DFT results

In-Ga-Zn oxide (amorphous, 1:2:1 metal atomic ratio), In atom (with a share of the trapped electrons; neighbours O at 2.18, 2.20, 2.30 and 2.38 Å; nearest metal Ga at 2.70 Å; 1.98 Å from the defect) at an O vacancy (charge 0; the missing O was bonded to 1 In and 3 Ga; nearest metals Ga at 1.4 Å, In at 2.0 Å, Ga at 2.3 Å, Ga at 2.6 Å and Ga at 3.5 Å)
functional: LAK ΔSCF on r²SCAN geometries
remark: not checked against measurements; a learned potential made the glass
XPS chemical shift ΔE_b of the In 3d level relative to its mean in the defect-free film: -0.06 eV

amorphous In-Zn oxide (In:Zn = 5:1), In atom (neighbours O at 2.01, 2.04, 2.18, 2.28 and 2.31 Å; nearest metal Zn at 3.06 Å; 2.42 Å from the defect) at an O vacancy (charge +2; the missing O was bonded to 3 In and 1 Zn; nearest metals Zn at 2.1 Å, In at 2.4 Å, In at 2.5 Å, In at 2.6 Å and In at 3.1 Å)
functional: HSE06 ΔSCF on r²SCAN geometries
remark: not checked against measurements; a learned potential made the glass; without the cell's charged background, about 0.2 eV higher per unit of positive charge
XPS chemical shift ΔE_b of the In 3d level relative to its mean in the defect-free film: 0.26 eV

low-density a-InGaZnO4 model with ρ = 5.24 g·cm⁻³, In atom (with a share of the trapped electrons; neighbours O at 2.07, 2.13 and 2.21 Å; nearest metal In at 2.84 Å; 1.78 Å from the defect) at an O vacancy with one H 4.2 Å away (charge -1; as H on metal; the missing O was bonded to 2 In and 1 Zn; the metals nearest to the vacant site are In at 1.6 Å, In at 1.8 Å, Zn at 2.2 Å, Zn at 2.6 Å and In at 3.4 Å)
functional: HSE06 ΔSCF on r²SCAN geometries
remark: not checked against measurements; a learned potential made the glass; metals trap two of the electrons, and in HSE06 such forms are almost never as stable as charge +1; without the cell's charged background, about 0.2 eV higher per unit of positive charge
XPS chemical shift ΔE_b of the In 3d level relative to its mean in the defect-free film: -0.17 eV

amorphous In-Ga oxide (In:Ga = 2:1), In atom (with a share of the trapped electrons; neighbours O at 2.07, 2.16, 2.33 and 2.63 Å; nearest metal In at 2.94 Å; 2.13 Å from the defect) at interstitial H (charge -1; as a hydroxyl; nearest metals In at 2.1 Å, In at 2.4 Å, In at 2.4 Å, In at 2.7 Å and In at 2.8 Å)
functional: HSE06 ΔSCF on r²SCAN geometries
remark: not checked against measurements; a learned potential made the glass; the structure isn't a minimum in HSE06; it may ionize in a larger cell; metals trap two of the electrons, and in HSE06 such forms are almost never as stable as charge +1; without the cell's charged background, about 0.2 eV higher per unit of positive charge
XPS chemical shift ΔE_b of the In 3d level relative to its mean in the defect-free film: -0.63 eV

In-Ga-Zn oxide (amorphous, 3:2:1 metal atomic ratio), In atom (with a share of the trapped electrons; neighbours O at 2.12, 2.12, 2.17 and 2.45 Å; nearest metal In at 2.90 Å; 1.69 Å from the defect) at an O vacancy with one H 2.8 Å away (charge -1; as H on metal; the missing O was bonded to 4 In; the metals nearest to the vacant site are In at 1.7 Å, In at 2.0 Å, In at 2.2 Å, In at 2.4 Å and Ga at 3.4 Å)
functional: r²SCAN ΔSCF
remark: not checked against measurements; a learned potential made the glass; it may ionize in a larger cell; metals trap two of the electrons, and in HSE06 such forms are almost never as stable as charge +1; without the cell's charged background, about 0.2 eV higher per unit of positive charge
XPS chemical shift ΔE_b of the In 3d level relative to its mean in the defect-free film: -0.68 eV

model 2 of the amorphous SiO2/amorphous InGaZnO4 heterostructure, In atom (bonded to 5 O at 2.07 to 2.48 Å and 1 N at 2.12 Å; bonded to the added N; 0.3 Å into the amorphous InGaZnO4 from the interface) at an O vacancy with added N (charge +1; 1.6 Å into the amorphous SiO2 from the interface) in a stack
functional: r²SCAN ΔSCF on HSE06 geometries
remark: atoms' shifts narrowly missed their lab check; one small model of the interface
indium 3d binding energy minus its average over the interior of the amorphous InGaZnO4 lacking the defect: 0.44 eV

In-Ga-Zn oxide (amorphous, 10:1:1 metal atomic ratio), In atom (with a share of the trapped electrons; neighbours O at 2.17, 2.20, 2.25 and 2.27 Å; nearest metal In at 2.98 Å; 1.91 Å from the defect) at an O vacancy holding one H (charge -1; as H on metal; the missing O was bonded to 4 In; nearest metals In at 1.7 Å, In at 1.9 Å, In at 2.6 Å, In at 2.6 Å and In at 4.0 Å)
functional: HSE06 ΔSCF on r²SCAN geometries
remark: not checked against measurements; a learned potential made the glass; it may ionize in a larger cell; metals trap two of the electrons, and in HSE06 such forms are almost never as stable as charge +1; without the cell's charged background, about 0.2 eV higher per unit of positive charge
XPS chemical shift ΔE_b of the In 3d level relative to its mean in the defect-free film: -0.13 eV

amorphous indium gallium oxide with an atomic In:Ga ratio of 1:1, In atom (with a share of the trapped electrons; neighbours O at 2.15, 2.18, 2.20 and 2.47 Å; nearest metal Ga at 2.70 Å; 2.86 Å from the defect) at interstitial H (charge -1; as a hydroxyl; nearest metals Ga at 2.3 Å, Ga at 2.5 Å, In at 2.6 Å, Ga at 2.6 Å and In at 2.9 Å)
functional: r²SCAN ΔSCF
remark: not checked against measurements; a learned potential made the glass; metals trap two of the electrons, and in HSE06 such forms are almost never as stable as charge +1; includes a lasting rearrangement of the glass; without the cell's charged background, about 0.2 eV higher per unit of positive charge
XPS chemical shift ΔE_b of the In 3d level relative to its mean in the defect-free film: -0.07 eV

amorphous In-Ga oxide (In:Ga = 3:1), In atom (neighbours O at 2.01, 2.18, 2.19, 2.31 and 2.34 Å; H at 1.86 Å; nearest metal In at 3.12 Å; 1.86 Å from the defect) at an O vacancy holding one H (charge +1; as H on metal; the missing O was bonded to 3 In and 1 Ga; nearest metals In at 2.0 Å, In at 2.1 Å, Ga at 2.1 Å, In at 2.7 Å and Ga at 3.7 Å)
functional: LAK ΔSCF on r²SCAN geometries
remark: not checked against measurements; a learned potential made the glass; without the cell's charged background, about 0.2 eV higher per unit of positive charge
XPS chemical shift ΔE_b of the In 3d level relative to its mean in the defect-free film: -0.07 eV

amorphous In-Ga-Zn oxide (In:Ga:Zn = 5:1:3), In atom (neighbours O at 2.04, 2.07, 2.08, 2.29 and 2.35 Å; nearest metal Zn at 3.09 Å; 2.56 Å from the defect) at an O vacancy (charge +2; the missing O was bonded to 2 In and 2 Zn; nearest metals In at 2.1 Å, Zn at 2.4 Å, In at 2.6 Å, Zn at 2.8 Å and Zn at 2.8 Å)
functional: HSE06 ΔSCF on r²SCAN geometries
remark: not checked against measurements; a learned potential made the glass; includes a lasting rearrangement of the glass; without the cell's charged background, about 0.2 eV higher per unit of positive charge
XPS chemical shift ΔE_b of the In 3d level relative to its mean in the defect-free film: -0.05 eV